First-principles data

[r²SCAN] Zn4Au2Pt3Rh3 (I4/mmm): electronic density of states near the Fermi level (within about 0.4 eV) = 0.635 states/eV per atom, Γ-point frequency of the computational cell's topmost phonon branch = 240.7 cm-1, ΔH_mix relative to Pt3AuZn2 (P4/mmm) and Rh3AuZn2 (P4/mmm) = -14.37 meV/atom
[GGA-PBEsol] ScLiK2Br6 (I4/m) (remark: doubtful): electron band mass = 2.38 m0
[r²SCAN] Al2CS (P-4m2): calculated E_gap = 0.80 eV
[r²SCAN] TiHf2S5Se (Cm) (remark: doubtful: it includes the strain energy of another functional's geometry): E_form = -1.68 eV per atom
[GGA-PBEsol] Zn6Se2Te3S (C2): atomic volume = 20.4 Å^3/atom
[GGA-PBEsol] RhNaS2 (P-3m1), +2% [11-20] uniaxial strain, lateral dimensions fixed (remark: without LO-TO splitting): highest Γ-point phonon frequency = 322 cm-1
[PET-OMat-S (machine-learned potential)] Al3Zn2Mg (Cmmm): min. optical phonon freq. at Γ (imag. as negative) = 83.40 cm-1
[PET-MAD-S 1.6 (machine-learned potential)] LiScRhP (F-43m): aggregate compressional wave velocity V_P = 5.753 km s⁻¹, transverse acoustic velocity v_T in polycrystalline form = 2.713 km s⁻¹, θ_D from elastic constants = 376.8 K
[GGA-PBEsol] CuZr2H2 (I4/mmm), in the unit cell of Zr2PdH2: electronic density of states near the Fermi level (within about 0.2 eV) = 0.677 states/eV per atom, direction-averaged Drude plasma frequency = 4.187 eV, unscreened plasma energy in the basal plane = 4.350 eV, intraband plasma energy for polarisation parallel to the c axis = 3.841 eV, ⟨ρλ⟩ (orientational average) = 10.44 10⁻¹⁶ Ω m², ρλ figure of merit for basal-plane transport = 9.554 10⁻¹⁶ Ω m²
[HSE06] Cd4Mg2S3Se3 (P3m1): calculated E_gap = 2.08 eV
[GGA-PBEsol] Cu2AuPd5 (I4/mmm): min. optical phonon freq. at Γ (imag. as negative) = 63.80 cm-1, c-axis electron-phonon resistivity at room temperature = 6.846 μΩ-cm
[GGA-PBEsol] CuRhTi (C2/c), +1.5% (010) biaxial strain: atomic volume = 13.8 Å^3/atom